First-principles data

amorphous form of InGaZnO₄, O atom (bonded to 2 In, 1 Ga and 1 Zn at 1.87 to 2.38 Å), pristine structure from quench run 3 / HSE06 on r2SCAN geometries (remark: such values missed their lab check; a learned potential made the glass; the sign means little, as η is near 1) / nuclear quadrupole coupling constant C_Q of ¹⁷O: -3.85 MHz